{"formula": "GaSe-like AlS monolayer supported on a polar α-In2Se3-like Ga2S3 monolayer", "case": "1×1-on-1×1 cell matching, polar layer strained to fit, polarization pointing away from the AlS overlayer (GaSe type) on its sixfold side", "xc": "HSE06-D3(BJ) on r2SCAN+rVV10 geometries", "remark": "not checked against measurements", "electrostatic potential offset of the upper vacuum from the lower vacuum [V]": -1.672}
{"formula": "single SnS2 sheet on a polar monolayer Al2Se3 substrate of the α-In2Se3 structure type", "case": "1×1 top layer, 1×1 polar bottom layer strained to fit, its intrinsic dipole pointing to SnS2 above its fourfold side", "xc": "rev-vdW-DF2", "remark": "not checked against measurements; rough, as the gap is nearly or fully closed", "electrostatic potential offset of the upper vacuum from the lower vacuum [V]": 0.939}
{"formula": "heterostructure of monolayer GaSe on polar monolayer CuBiP2Se6", "case": "√3×√3 GaSe on the Cu-free side of the 1×1 polar layer, rotated 30°, polar layer strained to match and polarized away from the interface", "xc": "optB86b-vdW", "remark": "not checked against measurements", "electrostatic potential offset of the upper vacuum from the lower vacuum [V]": -0.323}